Computed values

wurtzite AlN, N_Al, q = +3, point group Cs
functional: r2SCAN meta-GGA
⟨d(N–N)⟩ over 3 N neighbors of the defect N: 1.371 Å
net integrated spin magnetization: 1 Bohr magnetons